Simulation summary

Compound	System	Method	Remark	Molecular adsorption energy (negative if bound) [eV]
pristine W(110)	HfCl4 adsorbed on a full inhibitor layer of hexanethiol (bound by HexSH → C6H13S* + ½ H2; 6.1 per nm²), 1.48 nm² of surface per supercell	r2SCAN+rVV10	not checked against measurements	-0.27